Computed values

Crystal & Symmetry & System & Theory & Remark & Result \\
\hline
the gas-phase dissociative ionization e⁻ + SnH3(OMe) → SnH3⁺ + OCH3 + 2 e⁻ & - & - & CCSD(T)//ωB97X-D3(BJ) & not checked against measurements & thermochemical threshold energy at 0 K 10.98 eV \\
atomic Zn adsorbate/Co(0001) system & - & - & rev-vdW-DF2 & - & zero-point energy change on adsorption 0.02 eV; net Bader charge on the adsorbate 0.17 e; work function change on adsorption (one adsorbate per 0.85 nm²) -0.50 eV; highest harmonic wavenumber of the adsorbate 157 cm-1 \\
h-BN & - & C_{B} center, using measured cell parameters, net charge +1 & r2SCAN meta-GGA & such values missed their lab check, which had only other elements & initial-state B 1s binding-energy shift from the perfect crystal (mean over 6 atoms 2.5 Å from the defect's centre) 1.43 eV; initial-state B 1s binding-energy shift from the perfect crystal (one atom 3.6 Å from the defect's centre) 0.52 eV \\
the reaction Ru(EtCp)2* + H* → Ru(EtCp)* + EtCpH* on Ru(0001) precovered with 5.0 H per nm² & - & 1.59 nm² cell, EtCpH: 1-ethylcyclopentadiene & RPBE//rev-vdW-DF2 & the search may have missed a lower arrangement of the layer; only an estimate, as no saddle converged & activation barrier from the separately adsorbed reactants 2.19 eV \\
monoclinic HfO2 & P21/c, no. 14 & W_{Hf} center, 1×10²⁰ cm⁻³ of defects in the +2 charge state, neglecting phonon-carrier scattering & r²SCAN + T-matrix and Boltzmann transport & this method missed its lab check on dopants that give free carriers; the defect's scattering is probably a little low; the change in the bonds probably reaches beyond the atoms calculated; the host's anharmonic force constants fit less well than usual & mean phonon-defect scattering rate (1.5 THz) 0.90 ns⁻¹; mean phonon-defect scattering rate (2 THz) 3.6 ns⁻¹; mean phonon-defect scattering rate (3 THz) 23 ns⁻¹; mean phonon-defect scattering rate (4 THz) 38 ns⁻¹; mean phonon-defect scattering rate (6 THz) 55 ns⁻¹; mean phonon-defect scattering rate (8 THz) 75 ns⁻¹ \\
gas-phase reaction TeH(NEt2) → Te + HNEt2 & - & - & transition-state theory on r²SCAN-D4//PBE0-D3(BJ) & not checked against measurements; the products need a change of spin & log10 of the high-pressure rate constant in s⁻¹ (200 °C) -0.4; log10 of the high-pressure rate constant in s⁻¹ (300 °C) 2.0; log10 of the high-pressure rate constant in s⁻¹ (400 °C) 3.6 \\
the gas-phase silylation Nb(N(CH3)2)5 + SiH4 → Nb(N(CH3)2)4(SiH3) + HN(CH3)2 & - & - & ωB97M-V//ωB97X-D3(BJ) & - & Eckart tunneling factor at the highest transition state (100 °C) 4.8; Eckart tunneling factor at the highest transition state (200 °C) 2.4; Eckart tunneling factor at the highest transition state (300 °C) 1.8; Eckart tunneling factor at the highest transition state (400 °C) 1.5 \\
c-Si & - & Al_{Si}–Na_{i} center, defect charge of 0 & r2SCAN meta-GGA & such values missed their lab check; one k-point can split like atoms by about 0.3 eV; the frozen core may make Si's shifts 10 to 20% too large & initial-state Si 2p binding-energy shift from the perfect crystal (mean over 3 atoms 2.3 Å from the defect's centre) -0.40 eV; initial-state Si 2p binding-energy shift from the perfect crystal (mean over 3 atoms 3.2 Å from the defect's centre) 0.21 eV; initial-state Si 2p binding-energy shift from the perfect crystal (one atom 3.6 Å from the defect's centre) -0.56 eV; initial-state Si 2p binding-energy shift from the perfect crystal (mean over 3 atoms 3.7 Å from the defect's centre) 0.18 eV; initial-state Si 2p binding-energy shift from the perfect crystal (one atom 4.0 Å from the defect's centre) -0.07 eV; initial-state Si 2p binding-energy shift from the perfect crystal (mean over 3 atoms 4.8 Å from the defect's centre) -0.08 eV \\